Cs2YbBrCl3 in Immm | r2SCAN | bulk modulus 21 GPa
InLa₃Sn₃ in P-1 | LDA | density of states within about 0.4 eV of the Fermi level 0.679 states/eV per atom
Al₂In₃NP₄(010) slab in Cm, 7.8 Å thin film | HSE06 | mean distance to the nearest neighbour 2.217 Å | distance between the film's outermost nuclei 6.656 Å | shortest distance between two atoms 1.785 Å
Ta4AlGe in I422, Bi substituting for Ge, 1 in 4 | BEEF-vdW (remark: doubtful: it includes the strain energy of another functional's geometry) | substitution energy 3.71 eV
K3Cl2I in P-3m1, (11-20) surface, 6.9 Å film | HSE06 | surface energy 0.22 J/m²
CaRuSn, (100)-oriented slab, film thickness ~9 Å, plane indexed on the ordered lattice, Cd replacing the outermost Ca atoms | HISS (remark: doubtful: a label or description may not fit the structure that was computed) | work function 4.38 eV
AlMo₂W in P4/mmm | PBEsol+DMFT | largest lasting moment of a d shell in the paramagnet 0.140 μB | largest instantaneous moment of a d shell 1.754 μB | mass enhancement of the quasiparticles 1.118
HfN₂Sc in P6₃/mmc, oxygen substitutional on nitrogen (O_N), 1 of 16 replaced | TM (remark: doubtful: it includes the strain energy of another functional's geometry) | substitution energy -1.80 eV
GaIn₂Pt₅ in Pbam | GAM | volume 16.8 Å³ per atom
La₃Ni(100) slab in Pnma, 10.5 Å thin film | OFR2 | work function 2.93 eV
GaInTe₃ in P2₁/c | r2SCAN | volume 34.8 Å³ per atom
N₂PW₃ in P-62c | mBEEF (remark: doubtful: the cell and its end members may not have kept one structure) | energy of mixing from WN and WP in the P-6m2 structure 266.4 meV/atom
Ge₃PbSe₄ in Pm | HSE06 (remark: doubtful: it includes the strain energy of another functional's geometry) | energy of mixing from GeSe and PbSe in the R-3m structure 26.88 meV/atom
AuCo₂CuSn₄(10-10) slab in P-3m1, 7.0 Å thin film | PBEsol | work function 4.30 eV
LaSc2Ga2 in I4/mmm, neutral Ga-on-La antisite, 25-atom cell, from the pure elements | r2SCAN | defect formation energy 3.54 eV
In2PAs in Pmc21, (010) surface, 14.6 Å film | optB86b-vdW (remark: doubtful: it includes the strain energy of another functional's geometry) | surface energy 0.57 J/m²